crystal & symmetry & functional & result & experiment \\
\hline
CaTa2O6 & Pmc21 & PBEsol, for one domain at 0 K & size of the longitudinal piezoelectric coefficient d along c 9.7 pC/N & - \\
GaTeI & P3m1 & r2SCAN+D4 & density 5.10 g/cm³; energy above competing phases 19 meV/atom & GaTeI (phase not stated): density = 4.75 g/cm³ \\
LiB & R-3m & DFT (r2SCAN) & volume 11 Å³ per atom & - \\
PbCu$_2$Te$_3$ & P2$_1$/m, #11 & rev-vdW-DF2 & volume 26 Å³ per atom & - \\